First-principles data

At the r2SCAN level, the (221) surface of intermetallic Co$_{5}$Ni$_{3}$ (No. 65) (remark: on (221), nearest to Co and Ni) shows a r2SCAN dissociative adsorption energy of CH$_{4}$ (adjacent fragments) of -0.04 eV.

According to HSE06, barium oxide (No. 63) has a calculated band gap E$_{g}$ of 3.9 eV. When BaO (Fm-3m) is measured, the band gap is 4.2 eV (single crystal).

At the r²SCAN, harmonic level, intermetallic Hf$_{3}$CuBe$_{5}$ (No. 189) shows a lowest Γ-point optical phonon frequency (r2SCAN, negative if imaginary) of 90 cm-1, a highest Γ-point phonon frequency without LO-TO splitting (r2SCAN) of 612 cm-1, a r2SCAN frequency of the softest cell-doubling mode (imaginary shown as negative) of -134 cm-1, a softest unstable phonon frequency calculated with the r2SCAN functional (negative, or 0 if there is none) of -134 cm-1 and a maximum phonon wavenumber at the r2SCAN level of 613 cm-1.

According to r2SCAN, the (10-12) surface of calcium chromium nitride (Ca$_{3}$CrN$_{3}$) (No. 176) (no spin) has a WF of 2.5 eV.